First-principles data

r²SCAN predicts that Ti₂AuGa (P4/mmm) has a magnetic moment of 0.00 μ_B/atom.
r²SCAN gives Ag₃Zn₂Ga₂ (C2/m) an Ag-4d N(EF) per eV per Ag atom of 0.049, a Zn-3d N(EF) per eV per Zn atom of 0.009, a Ga-4s N(EF) per eV per Ga atom of 0.092 and a Ga-4p N(EF) per eV per Ga atom of 0.41.
r²SCAN gives Sr₂NiCu₃Sb₄ (P-4m2) a mean atomic volume of 22.0 Å³ per atom.
r²SCAN predicts that SrZnGe2 (Cmcm) has a Sr-4d N(EF) per eV per Sr atom of 0.21, a Zn-3d N(EF) per eV per Zn atom of 0.011, a Ge-4s N(EF) per eV per Ge atom of 0.053 and a Ge-4p N(EF) per eV per Ge atom of 0.31.
r²SCAN predicts that Mn₂Ru₄GaGe (R-3m) has a Mn-3d N(EF) per eV per Mn atom of 0.55, a Ru-4d N(EF) per eV per Ru atom of 0.73, a Ga-4s N(EF) per eV per Ga atom of 0.012, a Ga-4p N(EF) per eV per Ga atom of 0.068, a Ge-4s N(EF) per eV per Ge atom of 0.010 and a Ge-4p N(EF) per eV per Ge atom of 0.061.
r2SCAN+rVV10 gives Hf2Zr3P2Te4 (R-3m) a Fermi-level DOS including spin-orbit effects of 0.26 per eV per atom.
r²SCAN predicts that Y₂RuGeSi (C2/m) has an Y-4d N(EF) per eV per Y atom of 0.65, a Ru-4d N(EF) per eV per Ru atom of 0.59, a Ge-4s N(EF) per eV per Ge atom of 0.019, a Ge-4p N(EF) per eV per Ge atom of 0.21 and a Si-3p N(EF) per eV per Si atom of 0.16.
r²SCAN predicts that Mg₃UN₄ (I4/mmm) has an electron DOS effective mass of 47 m_0, a 300 K effective density of conduction-band states NC of 8e+21 cm^-3, an energy of the next conduction band above the lowest one of 0.09 eV, a hole effective mass mh* of 1.5 m_0, a mh* (DOS) of 3.2 m_0 and a valence band effective density of states Nv at room temperature of 1.4e+20 cm^-3.
r²SCAN predicts that BaLaPt₂ (P4/mmm) has a spectral reflectance R(λ) at 450 nm of 49 %, a spectral reflectance R(λ) at 550 nm of 48 %, a spectral reflectance R(λ) at 633 nm of 50 % and a spectral reflectance R(λ) at 650 nm of 49 %.
r²SCAN gives RbBaAlF₆ (P-31c) a mean atomic volume of 15.7 Å³ per atom.
r2SCAN+U predicts that Sr₂MnNpO₆ (P2₁/c) has an E above hull of 0.0 meV atom⁻¹, a density of 6.69 g cm⁻³ and a spin-orbit-corrected formation energy per atom of -3.157 eV atom⁻¹.
r2SCAN+U+rVV10 predicts that NiFeCl₅ (C2/c) has a valence band effective density of states Nv at room temperature of 1.4e+20 cm^-3, a splitting between the top valence band and the next same-spin band of 0.15 eV and an absolute energy difference between the majority- and minority-spin VBMs of 0.22 eV.
r2SCAN+rVV10 predicts that C₂₈H₂₀CuN₆O₈S₂ (P-1) has a valence band effective density of states Nv at room temperature of 4.6e+20 cm^-3, a splitting between the top valence band and the next same-spin band of 0.06 eV and an absolute energy difference between the majority- and minority-spin VBMs of 0.03 eV.
r2SCAN+rVV10 gives C₆H₈Cl₂CuN₂ (C2/m) a N 2p PDOS per atom integrated over occupied states of 3.5, a DOS-weighted average of E − E_VBM over occupied N 2p states of -5.40 eV, a H 1s PDOS per atom integrated over occupied states of 0.7, a DOS-weighted average of E − E_VBM over occupied H 1s states of -5.54 eV, a Cu 3d PDOS per atom integrated over occupied states of 9.3 and a DOS-weighted average of E − E_VBM over occupied Cu 3d states of -2.15 eV.
r²SCAN gives SrAu2Zn2In (P-3m1) a B0 of 69 GPa.
r2SCAN+rVV10 predicts that Ag₂ICl₄ (C2/m) has a mean atomic volume of 27.5 Å³ per atom.
r²SCAN predicts that Zr₄AlGe (P4/mcc) has a spectral reflectance R(λ) at 450 nm of 49 %, a spectral reflectance R(λ) at 550 nm of 53 %, a spectral reflectance R(λ) at 633 nm of 50 % and a spectral reflectance R(λ) at 650 nm of 50 %.
r²SCAN gives KIrIO₆ (P312) a magnetic moment of 0.11 μ_B/atom.
r²SCAN gives YWN₃ (P2₁/m) an elastic modulus c44 of 88.6 GPa, an elastic modulus c55 of 19.5 GPa, an elastic modulus c66 of 42.7 GPa, an elastic modulus c15 of -0.7 GPa, an elastic modulus c25 of 30.9 GPa and an elastic modulus c35 of 13.2 GPa.
r²SCAN gives CaNiP2 (I-4m2) a Ni 3d PDOS per atom integrated over occupied states of 8.9, a Ni 3d-band center vs. EF (occupied states) of -2.15 eV, a P 3p PDOS per atom integrated over occupied states of 4.0 and a P 3p-band center vs. EF (occupied states) of -3.52 eV.
r2SCAN+rVV10 predicts that C₁₀H₁₇Br₂N₃ (P2₁) has a calculated smallest valence-to-conduction band separation at the same k-point of 3.28 eV.
r²SCAN predicts that Pd₂HfGa (P6₃/mmc) has a shear modulus of elasticity of 57.0 GPa, a Young's modulus E of 154 GPa, a Poisson ratio (ν) of 0.35, a density of 11.4 g cm⁻³, a bulk modulus under hydrostatic loading of 168 GPa and a universal anisotropy index A^U of 0.29.
r²SCAN predicts that Ba₃Mg₃In₈ (Immm) has a mean net atomic charge of Ba from Bader analysis of 1.16 e, a mean net atomic charge of Mg from Bader analysis of 0.97 e and a mean net atomic charge of In from Bader analysis of -0.80 e.
GW (G0W0@r2SCAN) gives InO (I4/mmm) a calculated smallest valence-to-conduction band separation at the same k-point of 1.91 eV, a quasi-particle pole strength at the valence band top of 0.77, a quasiparticle renormalization factor Z at the CBM of 0.81, a calculated band-gap energy (incl. SOC) of 1.91 eV and a calculated min. direct gap (incl. SOC) of 1.91 eV.